crystal	space group	method	remark	mixing enthalpy with respect to C2 Ti₂GeSi₃ and C2 Ti₂GeNi₃ [meV atom⁻¹]
monoclinic Ti₄Ge₂Ni₃Si₃	No. 5	optB88-vdW	doubtful: it includes the strain energy of another functional's geometry	87.30